DFT results

AgZn2GaS4 in Pmn21, (010) surface plane / r²SCAN / surface energy 0.44 J/m2
TiMn2 in P63/mmc, (10-12) surface plane / r²SCAN / surface energy 2.31 J/m2
Sc2Rh3Au3 in Pmmm, (101) surface plane / r²SCAN / surface energy 1.85 J/m2
AgTe3 in Im-3m, (100) surface plane / r2SCAN+rVV10 / surface energy 0.37 J/m2
Sc2TiN3 in C2/m, (131) surface plane / r²SCAN / surface energy 1.39 J/m2
Tl3HoS3 in P21/m, (102) surface plane / r2SCAN+rVV10 / surface energy 0.26 J/m2
Ti3CuO in Cmcm, (131) surface plane / r²SCAN / surface energy 2.08 J/m2
Hf2CoIn in Fm-3m, (110) surface plane / r²SCAN / surface energy 1.53 J/m2
POBr3 in Pnma, (201) surface / r2SCAN+rVV10 / surface energy 0.14 J/m2
Rb2Mg3H8 in C2/m, (100) surface plane / r²SCAN / surface energy 0.27 J/m2
orthorhombic CsH2AsO4, (111) surface plane / r2SCAN+rVV10 / surface energy 0.35 J/m2
6H-A phase of Ba3NiSb2O9, (11-20) surface plane / r²SCAN / surface energy 0.96 J/m2